DFT-LDA run on Hf2Zr2MoC5 [R3m, rhombohedral] finished: density of states within about 0.4 eV of the Fermi energy = 0.250 states/eV per atom
HSE06 hybrid DFT run on Mg2YCu9 [R-3m] finished: density of states within about 0.4 eV of the Fermi energy = 0.350 states/eV per atom